Calculated properties

| crystal | symmetry | case | method | result |
|---|---|---|---|---|
| CdGaSbSe | R3m | (11-20) surface, 15.1 Å film | r2SCAN | E$_{surf}$ 0.4 J m-2 |
| tetragonal MgPd$_{9}$Zn$_{2}$ | P4/mmm, No. 123 | - | PBEsol | density of electronic states g(E) within roughly 0.4 eV on either side of the Fermi level 0.856 states/eV per atom |